First-principles data

According to MS0, a (100) slab of magnesium zinc telluride MgZn₂Te₃ (No. 119) (4.4 Å film) (remark: doubtful: it includes the strain energy of another functional's geometry) has a specific surface energy of 0.3 J/m2. According to HSE06, LaPd₄In₂ intermetallic (No. 139) has a DOS near E_F (about ±0.2 eV) of 0.365 states/eV per atom. At the MACE-MPA-0 (machine-learned potential) level, LaCuGa3 (I4mm) shows a ΔH_f of -0.6 eV/atom. At the SOGGA level, a (101̄0) slab of Y₃PdAl₅ intermetallic (No. 189) (18.1 Å film) shows a DOS near E_F (about ±0.2 eV) of 0.578 states/eV per atom. According to r2SCAN+SOC, a neutral Rh-on-Nb antisite in NbRh2Zn (I4/mmm) (32-atom cell, from the pure elements) (remark: doubtful: it includes the strain energy of another functional's geometry) has an E_f of 1.5 eV. According to r2SCAN+D3(BJ)-ATM, the barium rhodium germanide BaRhGe₃ (No. 107) has a DOS near E_F (about ±0.2 eV) of 0.370 states/eV per atom. At the PBEsol level, P substituting for Zn in ZnV2O4 (I41/amd) (1 in 4) (remark: not the ground state) shows a substitution energy E_sub of 1.5 eV. According to HSE06, the tin oxide Sn₃O₄ (No. 55) has a median optical transition energy E_med of 6.325 eV. At the PBEsol level, a film with its surfaces parallel to the (110) planes of Bi₃SbS₆ (about 8 Å thick (on the ordered crystal's own axes), with Se for the outermost S) shows a calculated E_gap of 0.7 eV. At the HSE06 level, Rb2AlGaSe3S (P1) shows a volume of 32 Å³ per atom. According to r2SCAN, an Al atom occupying a Si lattice site in CuGaSiO₄ (No. 24) (1 in 4) has a total spin magnetic moment of the cell of 1 μB and a maximum atom-resolved spin moment of 0.243 μB. According to LDA, the (100) MgAg₂GeSe₄ surface (No. 82) (14.8 Å film) (remark: doubtful: it includes the strain energy of another functional's geometry) has a specific surface energy of 0.7 J/m2. At the r2SCAN+D3(BJ)-ATM level, a neutral O interstitial in Cd2Zn5S5Se2 (R3m) (42-atom cell, from the pure elements) shows an E_f of 0.3 eV. According to r2SCAN, the neutral O interstitial in Ba₃Ca₃As₂P₄ (No. 189) (36-atom cell) has a calculated widest band gap in the vicinity of the Fermi level of 0.335 eV and a calculated energy of the lowest unoccupied state relative to the highest occupied state of 0.335 eV. At the HSE12 level, a sheet of Mg2VI6 (P-31m) (2 layers) shows an electron affinity (EA) of 2.4 eV. At the r2SCAN level, the neutral K vacancy (9-fold site) in ordered Cs₁.₅Rb₀.₅KBi (No. 156) (32-atom cell) shows a DOS near E_F (about ±0.4 eV) of 1.106 states/eV per atom. According to rMS-RPBEl, a (100) slab of Y₂Pd₂Au intermetallic (No. 127) (3.7 Å film) has a calculated E_gap of 0.0 eV. According to LDA+U, the calcium vanadium fluoride CaVF₄ (No. 109) has a maximum atom-resolved spin moment of 2.644 μB. According to PBEsol, a (001) slab of Ti₆TaCo₅ intermetallic (No. 71) (6.3 Å film) has a DOS near E_F (about ±0.2 eV) of 1.080 states/eV per atom and a maximum atom-resolved spin moment of 0.000 μB. According to PBEsol, K₃Na₃Pt₃SbTe₅ (No. 1) (far pair) (remark: doubtful: the reference from which the result counts may be unsound) has a pairwise interaction energy ΔE_int (positive = repulsive) of -0.032 eV. According to r2SCAN, BaZn₂SiGeO₇ (No. 11) has a ΔH_f of -2.4 eV/atom. According to r2SCAN, the yttrium iridium germanide YIr₄Ge₆ (No. 121) has a DOS near E_F (about ±0.4 eV) of 0.283 states/eV per atom. According to HSE06, a (110) slab of V₂RhPd₂ intermetallic (No. 139) (7.6 Å film) has a workfunction of 4.6 eV. At the MS-PBEl level, the (110) surface of TiTaWAl (P4mm) (6.9 Å film) (remark: doubtful: it includes the strain energy of another functional's geometry) shows a specific surface energy of 2.4 J/m2. According to r2SCAN, the thorium iridium germanide ThIr₂Ge₂ (No. 129) has a cell parameter a of 4.254 Å, a c-axis length of 10.14 Å, a mass per unit volume of 13.79 g/cc, a mean nearest-neighbor separation of 2.623 Å and a shortest interatomic distance of 2.436 Å. According to HSE06, the (11-20) surface of Ti4CuAl3 (R3m) (7.1 Å film) has a calculated E_gap of 0.0 eV. At the HISS level, a (100) slab of gadolinium palladium silicide GdPd₂Si (No. 62) (3.7 Å film) shows a DOS near E_F (about ±0.2 eV) of 0.368 states/eV per atom, a spin polarisation of the electronic states near the Fermi level of 26.28 % and a maximum atom-resolved spin moment of 7.107 μB. At the PBEsol level, a (001) slab of zirconium boride ZrB₁₂ (No. 225) (11.0 Å film) shows a specific surface energy of 4.0 J/m2. According to r2SCAN+SOC, an Y atom occupying a La lattice site (13-fold site) in Mg₄La₂RhAg intermetallic (No. 38) (1 in 8) (remark: doubtful: it includes the strain energy of another functional's geometry) has a substitution energy E_sub of 0.1 eV. At the HSE12s level, the scandium hafnium nitride ScHfN₂ (No. 123) shows a DOS near E_F (about ±0.4 eV) of 0.186 states/eV per atom. According to PBEsol, a Ti atom occupying a Hf lattice site in yttrium hafnium germanide YHfGe (No. 129) (1 in 8) has a substitution energy E_sub of -0.1 eV. At the r2SCAN level, a neutral Ti vacancy (15-fold site) in Ti3Fe (Cmcm) (24-atom cell) (remark: doubtful: the result may have an error that comes from the set-up or the analysis) shows a mean outward NN displacement Δr around the defect of -0.046 Å.